vdW-DF2 run on SrPdH4 (Immm, no. 71) finished: transverse speed of sound in a polycrystal = 1.620 km/s, elastic Debye temperature = 229.6 K